Q: What does rev-vdW-DF2//r²SCAN+rVV10 give for the reaction Cu(PMe3)* + 2 Cl* → Cu vacancy + CuCl2(PMe3)(g) at a top Cu atom (originally bonded to 4 Cl) on CuCl2(001) (1.67 nm² cell) (remark: not checked against measurements; a lower magnetic state may exist; a state may be metastable; its electronic state is in doubt)?
A: The energy required for desorption of the etch product is 2.40 eV.

Q: What does HSE06-D3(BJ)//r²SCAN+rVV10 give for the reaction AlCl3(NH3)* + 3 H* (on O) → Al vacancy holding 3 H + AlCl3(NH3)(g) at a top Al atom (originally bonded to 3 O) on bare alpha-Al₂O₃(0001) (periodic surface cell, 1.37 nm² in area) (remark: not checked against measurements; a state may be metastable)?
A: The energy required for desorption of the etch product is 3.12 eV.

Q: What does r²SCAN+rVV10 give for the reaction HfH* + 3 F* → Hf vacancy + HfHF3(g) at a top Hf atom (originally bonded to already come out onto the surface, 6.3 Å from its site, and has 6 F) on fluorinated monoclinic HfO2(-111), with 18.3 F per nm² (in a rebuilt form of the surface, 1.31 nm² cell) (remark: not checked against measurements; the surface has many rebuilt forms, and lower ones may exist; the surface is metastable, as it has a lower form)?
A: The energy required for desorption of the etch product is 2.75 eV.

Q: What does RPBE//r²SCAN+rVV10 give for the reaction PtCl2(NH3)2* → PtCl2(NH3)2(g) at the added Pt atom (originally bonded to 3 Pt) on Pt(111) with an adatom (1.67 nm² cell) (remark: not checked against measurements; a state may be metastable; its electronic state is in doubt; r2SCAN+rVV10's magnetism here may be an artefact)?
A: The energy required for desorption of the etch product is 0.44 eV.

Task: estimate the ωB97M-V//r²SCAN+rVV10 result for the reaction Al(NH2)* + 2 F* → Al vacancy + AlF2(NH2)(g) at a top Al atom (originally bonded to 5 F) on five-coordinate site of α-AlF₃(011̄2) (periodic surface cell, 1.92 nm² in area) (remark: not checked against measurements).
Answer: energy required for desorption of the etch product 5.84 eV

Q: What does HSE06-D3(BJ)//r²SCAN+rVV10 give for the reaction Ni(NMe2)2* → Ni vacancy + Ni(NMe2)2(g) at a top Ni atom (originally bonded to 5 Cl) on (101̄4) NiCl₂ surface (periodic surface cell, 1.44 nm² in area) (remark: not checked against measurements; its electronic state is in doubt)?
A: The energy required for desorption of the etch product is 3.60 eV.

Q: What does RPBE//r²SCAN+rVV10 give for the reaction HfBr4* → Hf vacancy + HfBr4(g) at a top Hf atom (originally bonded to already come out onto the surface, 6.3 Å from its site, and has 6 F) on fluorine-terminated m-HfO₂(1̄11) with a F surface density of 18.3 nm⁻² (on a reconstructed surface, cell area 1.31 nm²) (remark: not checked against measurements; a state may be metastable; the surface has many rebuilt forms, and lower ones may exist; the surface is metastable, as it has a lower form)?
A: The energy required for desorption of the etch product is 0.56 eV.

Task: estimate the RPBE//r²SCAN+rVV10 result for the reaction Hf(Me2amd)3* + F* → Hf vacancy + HfF(Me2amd)3(g) (Me2amd = N,N'-dimethylacetamidinate) at a top Hf atom (originally bonded to 6 F) on (100) HfF₄ surface (periodic surface cell, 1.52 nm² in area) (remark: not checked against measurements; a state may be metastable).
Answer: energy required for desorption of the etch product -0.60 eV